Simulation summary

At the HISS level, Mn4NiC2As [P-6m2] (-0.8% biaxial strain in the (11-20) plane) shows a theoretical VBM–CBM gap of 0.00 eV.